DFT results

crystal; symmetry; method; result
SrMgAu₂Al; I4̄m2; DFT-r2SCAN; maximum ρλ over the transport axes 21.0 ×10⁻¹⁶ Ω m²
Ac₄ThP₅; I4/m; r2SCAN+rVV10; maximum ρλ over the transport axes 42.4 ×10⁻¹⁶ Ω m²
Sr₂PdBi₂; C2/m; r2SCAN+rVV10; maximum ρλ over the transport axes 51.7 ×10⁻¹⁶ Ω m²
BaCa₄Ag₂; P2₁/m; DFT-r2SCAN; "maximum ρλ over the transport axes 33.1 ×10⁻¹⁶ Ω m²; transport spin polarization -3 %"
Nb₅ZnSb₂; I4/mcm; DFT-r2SCAN; maximum ρλ over the transport axes 25.3 ×10⁻¹⁶ Ω m²
Pr₂Cu₂Cd; C2/m; DFT-r2SCAN; maximum ρλ over the transport axes 17.7 ×10⁻¹⁶ Ω m²
CaLa₂SiN; P4/mmm; DFT-r2SCAN; maximum ρλ over the transport axes 23.7 ×10⁻¹⁶ Ω m²
Ba₂Pt₄AuIn₃; P4̄m2; DFT-r2SCAN; maximum ρλ over the transport axes 35.7 ×10⁻¹⁶ Ω m²
Fe₄Ni₁₅Si; P4/mmm; DFT-r2SCAN; "maximum ρλ over the transport axes 16.0 ×10⁻¹⁶ Ω m²; transport spin polarization 67 %"
ScRh₂IrB; P4/mmm; DFT-r2SCAN; maximum ρλ over the transport axes 13.5 ×10⁻¹⁶ Ω m²
Sr₂Au₄Zn₃Al; P4̄m2; DFT-r2SCAN; maximum ρλ over the transport axes 30.7 ×10⁻¹⁶ Ω m²
Sc₂BC₂; I4/mmm; DFT-r2SCAN; maximum ρλ over the transport axes 20.6 ×10⁻¹⁶ Ω m²
Sr₃Au₄P₂; C2/m; DFT-r2SCAN; maximum ρλ over the transport axes 870 ×10⁻¹⁶ Ω m²
Pd₄Pt₂In; C2/m; DFT-r2SCAN; maximum ρλ over the transport axes 15.4 ×10⁻¹⁶ Ω m²
BaSr12; I4/m; DFT-r2SCAN; "maximum ρλ over the transport axes 35.0 ×10⁻¹⁶ Ω m²; transport spin polarization 21 %"
Sr₃Zn₇Ga₄; C2/m; DFT-r2SCAN; maximum ρλ over the transport axes 23.1 ×10⁻¹⁶ Ω m²
Y₈Ge₃Se₃S; R3̄m; r2SCAN+rVV10; maximum ρλ over the transport axes 39.9 ×10⁻¹⁶ Ω m²
Zr₃Pd₇Si₄; C2/m; DFT-r2SCAN; maximum ρλ over the transport axes 29.3 ×10⁻¹⁶ Ω m²
Ti2V2Co; I4/mmm; DFT-r2SCAN; maximum ρλ over the transport axes 41.6 ×10⁻¹⁶ Ω m²
SrCd₂Ga₂; I4/mmm; DFT-r2SCAN; maximum ρλ over the transport axes 17.4 ×10⁻¹⁶ Ω m²
Cu₂AsS₃; Cc; DFT-r2SCAN; maximum ρλ over the transport axes 33.7 ×10⁻¹⁶ Ω m²
ScIrAl; Pnma; DFT-r2SCAN; maximum ρλ over the transport axes 38.0 ×10⁻¹⁶ Ω m²
LaCu10Ag; Pmmm; DFT-r2SCAN; maximum ρλ over the transport axes 22.2 ×10⁻¹⁶ Ω m²
Ni₁₂InSb₃; P4/mmm; DFT-r2SCAN; maximum ρλ over the transport axes 31.7 ×10⁻¹⁶ Ω m²
Hf₄AlSi; I422; DFT-r2SCAN; maximum ρλ over the transport axes 22.0 ×10⁻¹⁶ Ω m²
NiPdZn6; P4/mmm; DFT-r2SCAN; maximum ρλ over the transport axes 8.10 ×10⁻¹⁶ Ω m²
MoSnSb; Fddd; DFT-r2SCAN; maximum ρλ over the transport axes 30.0 ×10⁻¹⁶ Ω m²
Y₂Pt₄AuGe₃; P4̄m2; DFT-r2SCAN; maximum ρλ over the transport axes 28.8 ×10⁻¹⁶ Ω m²
SrPd₃Ga₄; P4/mmm; DFT-r2SCAN; maximum ρλ over the transport axes 25.6 ×10⁻¹⁶ Ω m²
Nb₄Ru₅Zn; P4/mmm; DFT-r2SCAN; "maximum ρλ over the transport axes 62.9 ×10⁻¹⁶ Ω m²; transport spin polarization -2 %"
Ti₅Pd₆Cu; Immm; DFT-r2SCAN; maximum ρλ over the transport axes 23.4 ×10⁻¹⁶ Ω m²
HfGa; Pbcm; DFT-r2SCAN; maximum ρλ over the transport axes 85.3 ×10⁻¹⁶ Ω m²